First-principles data

β-Si₃N₄(0001) terminated with 6.0 NH₂ and 6.0 NH groups per nm², reaction N-H* + MoF6 → N-MoF5* + HF (first ligand exchange), surface supercell of 1.50 nm²
functional: rev-vdW-DF2//r2SCAN+rVV10
remark: not checked against measurements; other bonds change too
ΔE_rxn from the separated reactants to the separated products: -0.89 eV
E(adsorbed products) − E(separated reactants), before desorption: -0.80 eV
E_des (product): -0.09 eV

tetragonal Hf₀.₅Zr₀.₅O₂:Sc,Ta (P42/nmc, 3.12% Sc and 3.12% Ta relative to all cations), zero stress, one Hf₁₅Zr₁₅ScTaO₆₄ special quasirandom structure (SQS)
functional: PBEsol
remark: the same calculation in r2SCAN+rVV10 missed its lab check
ΔE vs. Pca2_1: 51.2 meV per formula unit

cristobalite-like GeSe2 (I-42d), Si on Ge's site, with the pure elements as reservoirs
functional: HSE06
remark: not checked against measurements
midgap formation energy: -0.62 eV
preferred defect charge q with the electron chemical potential at mid-gap: 0.00 e
defect formation energy at the valence band maximum (q = 0): -0.62 eV

3C-SiC (F-43m), In on Si's site, charge -1, no free-carrier scattering
functional: HSE06 (partly with r2SCAN force constants) + T-matrix and Boltzmann transport
remark: the same calculation in r2SCAN missed its lab check on dopants that give free carriers; the defect's scattering is probably a little low; may not be converged in the phonon mesh; from a small supercell, whose images affect the defect strongly
defect density required to reduce the lattice thermal conductivity by 10% at 300 K: 1.6e+18 per cm³
defect density required to reduce the lattice thermal conductivity by 50% at 300 K: 5.2e+19 per cm³

amorphous HfO₂ with 6.7×10¹⁴ OH/cm², reaction O-H* + SiMe3(NHSiMe3) → O-SiMe3* + SiMe3(NH2) (SiMe3(NHSiMe3) = hexamethyldisilazane), 1.19 nm² periodic slab, gas held at 10 Pa
functional: transition-state theory on r2SCAN+rVV10
remark: not checked against measurements; one patch of a glass that a learned potential made
Arrhenius activation energy for product desorption into the gas phase at 250 °C: 0.83 eV
log10 of the attempt frequency for desorption of the volatile product in s⁻¹ at 250 °C: 19.0
250 °C desorption rate constant of the gaseous product, as log10(k/s⁻¹): 11.0

initially clean MgO(100) with 2.8 nm⁻² of O replaced, each by 2 F, removal of one surface atom as MgF2(g), cell area 1.41 nm²
functional: HSE06//r2SCAN+rVV10
remark: not checked against measurements; a rebuilt layer, which a real surface needn't reach; an upper bound
E_removal (easiest site found, any ligands from the surface): 4.72 eV

gaseous NiH(CH2CHCH2)
functional: ωB97M-V//ωB97X-D3(BJ)
multiplicity of the most stable spin state: 1

bare ruthenium(0001), reaction C6H6 → C6H5* + H* (by C-H scission), supercell area of 1.01 nm²
functional: rev-vdW-DF2//r2SCAN+rVV10
remark: r2SCAN+rVV10 missed its lab check on barriers
ΔE‡ (from the adsorbed state): 0.85 eV
E_TS relative to the separated reactants: -1.54 eV

the gas-phase dissociative electron attachment e⁻ + TaI → Ta + I⁻
functional: r2SCAN-D4//ωB97X-D3(BJ)
remark: not checked against measurements; includes a large, rough spin-orbit shift; a ground state's spin is unsure; an atom's spin-orbit lowering may be too small
thermodynamic threshold energy at 0 K: -0.05 eV

the reaction AlCl3* → AlCl2* + Cl* on Al/Rh-terminated RhAl(110)
functional: harmonic transition-state theory on optB88-vdW//rev-vdW-DF2
remark: the same calculation in rev-vdW-DF2 missed its lab check on barriers; it probably has a faster way to split
log10(k_f/s⁻¹) at 200 °C: 12.5
log10(k_f/s⁻¹) at 300 °C: 12.5
log10(k_f/s⁻¹) at 400 °C: 12.6
log10 of the reverse rate constant in s⁻¹ at 300 °C, per site at unit coverages: 11.1
reactive sticking coefficient at 300 °C (log10): 0.0

amorphous ternary oxide containing gallium and zinc in a mole ratio of 2 to 1, O atom (bonded to 2 Ga and 1 Zn at 1.84 to 1.99 Å), defect-free quenched configuration #1
functional: r²SCAN
remark: such values missed their lab check; a learned potential made the glass
C_Q(¹⁷O): 5.51 MHz
quadrupolar asymmetry parameter η_Q: 0.55

amorphous In-Ga-Zn oxide (In:Ga:Zn = 1:1:4), O atom (neighbours Ga at 1.82 Å (which has 4 O), Zn at 1.94 Å (4 O), Zn at 2.02 Å (4 O); 2.57 Å from the defect) at interstitial H (charge -1; as H on metal; nearest metals Zn at 1.6 Å, Zn at 1.8 Å, In at 2.9 Å, Zn at 3.0 Å and In at 3.3 Å)
functional: r²SCAN
remark: such values missed their lab check; a learned potential made the glass; usually not the lowest form at this charge
C_Q(¹⁷O): 4.75 MHz
quadrupolar asymmetry parameter η_Q: 0.62

P21/c HfO₂ co-doped with 6.25% Y and 3.12% Ce on the cation sublattice, charge-compensated by vacancies on 1.56% of O sites, zero stress, one Hf₂₉Y₂CeO₆₃ special quasirandom structure (SQS)
functional: LDA
shortest axis of the pseudocubic unit cell: 5.081 Å
length of the middle pseudocubic axis: 5.158 Å
longest edge of the pseudocubic cell: 5.235 Å

amorphous InGaZnO4 with 6.9 OH per nm², surface In atom (bonded to 4 O, and to 2 F of the adsorbate; 1.3 Å below the adsorbate-free surface's top heavy atom) beside reacted MoF6 (turned into F6MoO (with O from the slab, on In and Zn)), coverage 0.86 per nm²
functional: r2SCAN on r2SCAN+rVV10 geometries
remark: one small patch, and a learned potential made the glass; the surface is metastable, as it has a lower form; other products may be lower
Bader charge on In in the ground state: 2.02 e
Bader charge of In with the core hole (hole charge included): 2.48 e

a-In–Ga–Zn–O with cation ratio In:Ga:Zn = 4:1:1, In atom (bonded to 5 O at 2.04 to 2.16 Å), defect-free quenched configuration #1
functional: r²SCAN
remark: such values missed their lab check, which had only other elements; a learned potential made the glass
¹¹⁵In quadrupole coupling C_Q (eQV_zz/h): 158 MHz
quadrupolar asymmetry parameter η_Q: 0.74

diffusion of the interstitial H along the Σ19 (331)[1-10] symmetric tilt grain boundary in diamond-cubic Si, charge 0
functional: DD-PBE0
remark: not checked against measurements; its electronic state is unsure
migration activation energy E_a,m parallel to [1-10]: 0.49 eV
minimum migration barrier over directions, relative to the bulk value: 0.10 eV
migration barrier in the easiest direction minus the bulk's, plus the segregation energy: -0.31 eV

amorphous SiO₂ with 4.1×10¹⁴ OH/cm², reaction O-H* + Ru(tmm)(CO)3 → O-Ru(CO)3(tmm·H)* (Ru(tmm)(CO)3 = tricarbonyl(trimethylenemethane)ruthenium) at a full inhibitor layer of (dimethylamino)trimethylsilane (bound by SiMe3(NMe2) + H* → SiC3H9* + C2H7N; 2.8 per nm²), less one molecule per cell,, 1.45 nm² periodic slab, gas held at 10 Pa
functional: transition-state theory on HSE06-D3(BJ)//r2SCAN+rVV10
remark: not checked against measurements; one patch of a glass that a learned potential made; the product can fall back, so it assumes a further step that takes 1 s; the slab has a lower form; with estimated vibrations
log10 of net reaction events per site per second at 150 °C, disregarding competing reactions: -15.5
log10 of net reaction events per site per second at 250 °C, disregarding competing reactions: -14.8
log10 of net reaction events per site per second at 350 °C, disregarding competing reactions: -14.8

anatase TiO₂ supercell of 16 formula units containing 3 substitutional Ga (Ti site) and 1 interstitial Ga, space group P1, fully optimized lattice, most stable atomic arrangement found, axes referred to ideal anatase with a ≤ b
functional: LDA
remark: not checked against measurements; includes local shifts around the defects
polar displacement parallel to a averaged over titanium sites: 0.005 Å
mean Ti polar displacement ⟨u_b⟩: 0.009 Å
c component of the average Ti polar displacement: 0.014 Å
ionic polarization P_ion (nominal charges): 7.2 μC cm⁻²

substitutional O on the S site of freestanding single-layer Janus MoSSe (2H phase)
functional: HSE06
remark: not checked against measurements
zero-charge formation energy from gaseous O₂ and α-S: -0.79 eV

the aqueous cleavage of the Si-Ge bond of SiH2F-GeH3 (a cluster model of SiGe) by F⁻, 3 further explicit waters, etchant at 1 mol/L, associative path
functional: r2SCAN-D4/SMD//B3LYP-D4
remark: this method missed its lab check; the change with temperature is unreliable; ωB97M-V's barriers for Ge and SiGe are far above those from measured etch rates
log10 of the pseudo-first-order Eyring rate constant per bond in s⁻¹ at 80 °C and 1 mol/L etchant: 4.5

breaking of the Si-O bond in a cluster model of SiO₂, Si(OSiH₃)(OH)₂-OSiH₃, on reaction with HF in the aqueous phase, plus 2 explicit H2O, etchant conc. 1 M, proceeding associatively
functional: LC-ωPBE-D3(BJ)/SMD//B3LYP-D4
remark: this method missed its lab check; the change with temperature is unreliable
log10 of the pseudo-first-order Eyring rate constant per bond in s⁻¹ at 80 °C and 1 mol/L etchant: 0.7

bixbyite In2O3 (Ia-3), interstitial He, in the lowest form on its migration path
functional: HSE06
remark: not checked against measurements
defect relaxation volume for q = 0: 2.4 Å3

reaction Cu(cyclo[CCHCHCHCH])* → Cu* + cyclo[CCHCHCHCH]* on Al-terminated θ-CuAl2(001)
functional: optB88-vdW//rev-vdW-DF2
remark: this method puts whole depositions too far uphill; the surface itself rearranges
energy change of the surface reaction, each species adsorbed on its own: -0.09 eV

yttrium substituted on the hafnium site at the 180° domain wall on (010) in ferroelectric Pca2_1 Hf₀.₅Zr₀.₅O₂, with the tetragonal pattern kept and the polar layers in register, cations ordered in planes that alternate along c, at +1% biaxial strain across the polar axis, charge -1, defect at (0, 0, 0) of the non-polar parent's cell, one defect per 53 Å² of wall, wall moving with oxygen staying in its cation tetrahedron
functional: LDA on r2SCAN+rVV10 geometries
remark: not checked against measurements; uncorrected for its images' field, which can attract the wall
maximum cumulative energy rise as the domain wall passes the defect, easier direction: 0.302 eV
overall migration barrier of the domain wall past the defect in the harder direction: 0.399 eV

dimerized (100) surface of Si₀.₅Ge₀.₅ with (2×1) periodicity and one hydrogen atom adsorbed on each dimer atom, surface Si atom (bonded to 2 Ge, and to 2 F of the adsorbate; level with the adsorbate-free surface's top heavy atom) beside reacted F2 (split into 2 × F (on Si)), θ = 0.82 nm⁻²
functional: r2SCAN on r2SCAN+rVV10 geometries
remark: one random arrangement of the alloy; other products may be lower
Bader charge on Si in the ground state: 1.81 e
Bader charge of Si with the core hole (hole charge included): 1.37 e

vacuum-separated ZrO₂ (001) slab containing 6 cation planes and constructed from the non-centrosymmetric orthorhombic structure (space group Pca2_1), P along c, adsorption of 1 OH⁻ on the P+ surface and 1 H⁺ on the P− surface per 27 Å²
functional: r2SCAN+rVV10
remark: not checked against measurements
expansion (+) or contraction (−) of the 1–2 cation layer spacing relative to bulk (numbering starts at the face the polarization points toward): -4.0 %
expansion (+) or contraction (−) of the 2–3 cation layer spacing relative to bulk (numbering starts at the face the polarization points toward): -0.6 %
expansion (+) or contraction (−) of the 3–4 cation layer spacing relative to bulk (numbering starts at the face the polarization points toward): -0.6 %
expansion (+) or contraction (−) of the 4–5 cation layer spacing relative to bulk (numbering starts at the face the polarization points toward): 0.4 %
expansion (+) or contraction (−) of the 5–6 cation layer spacing relative to bulk (numbering starts at the face the polarization points toward): -1.3 %

perovskite SrTiO₃ supercell of 4 formula units with 2 Ti replaced by Ta and 1 Sr removed, lowest-energy configuration found, zero stress, space group C2, pseudocubic axes a ≤ b ≤ c, single-domain response at 0 K and constant strain
functional: PBEsol
remark: the same calculation in r2SCAN+rVV10 missed its lab check; a very soft mode makes the permittivity uncertain along one axis; the cell is polar, so this may be a frozen ferroelectric's response; omits the quantum motion that keeps real SrTiO3 non-polar
isotropic average of the static dielectric tensor: 319
static k-value in the a direction: 476
static dielectric constant along b: 305
static permittivity parallel to the c axis: 176

surface step CH₃NCH* + O* → CH₃NC* + OH* on the (111) face of copper
functional: rev-vdW-DF2
remark: this method missed its lab check
energy barrier measured from the isolated adsorbed reactants: 0.64 eV

hydroxylated α-Al₂O₃(0001) surface with 15.3 bridging OH groups per nm², band of the rock of CH3 bonded to Si (mixed with the bend of OH bonded to two Al; the highest in wavenumber of 3 such; 3 modes per cell) at the reacting site after the step O-H* + SiMe3Cl → O-SiMe3* + HCl, simulation cell of 1.4 nm²
functional: PBEsol
remark: not checked against measurements; the product may have lower forms; rough, from few k-points
infrared band strength per cell, summed over the two in-plane axes: 250 km/mol

H₃O⁺-assisted hydrolysis of Si(OH)₂F–OSiH₃ (a cluster mimicking SiO₂) at the Si–O bond in water, plus 4 explicit H2O, etchant conc. 1 M, proceeding associatively
functional: LC-ωPBE-D3(BJ)/SMD//B3LYP-D4
remark: this method missed its lab check; probably too high, as the hydronium must stay beside the bond
G_rel of the 4th TS (Si–O bond-breaking step, 25 °C, separated reactants as reference): 68.0 kJ/mol
ΔG of the product complex vs. separated reactants (25 °C): 45.8 kJ/mol

rhodium in place of an tungsten atom in amorphous W₅₀Si₂₀N₃₀, mean value over the sites sampled
functional: r²SCAN
remark: not checked against measurements; a learned potential made the glass; sites were chosen for an easy hop of the host's atom
impurity–vacancy binding energy with a neighboring V_W (positive values mean attraction): 0.35 eV
ΔE_a vs W self-diffusion, vacancy hop (barrier difference − binding): -0.95 eV

bond scission of adsorbed C₂H₅ that gives CH₃* and CH₂* on the Al-terminated (110) surface of Al₃Ta
functional: rev-vdW-DF2
remark: not checked against measurements
energy change of the surface reaction, each species adsorbed on its own: 0.18 eV